amorphous silicon boron oxynitride (B/(Si+B) = 0.06, N/(N+O) = 0.35) was studied in r²SCAN+rVV10 (remark: a learned potential made the glass; the cells have voids), where its speed of sound (longitudinal) equals 7.46 km/s and its transverse acoustic velocity equals 4.33 km/s. Within r²SCAN+rVV10, a-Si$_{0.52}$B$_{0.48}$O$_{1.76}$ (remark: a learned potential made the glass; the cells have voids) is found to have a speed of sound (longitudinal) of 4.65 km/s and a transverse acoustic velocity of 2.72 km/s.